DFT results

## ordered Hf0.5Zr0.5O2 (space group Pc), Hf-site W paired with H at an interstitial site, polar orthorhombic phase, Hf and Zr in alternate (001) planes, charge -2, spin 1/2, about C1 symmetry, nucleus: W with 1 H at 1.71 Å, 6 O at 2.06 to 2.29 Å and 1 Zr at 2.91 Å, part of the defect and with the most spin
r2SCAN on HSE06 geometries results
remark: transition-metal guests' couplings missed their lab check; the orbital term is left out, and may be large; the isotropic part lacks core polarization; in a test radical the isotropic part was over 25% off the all-electron value
axial ¹⁸³W hyperfine coupling b (A∥ = a + 2b): 18.7 MHz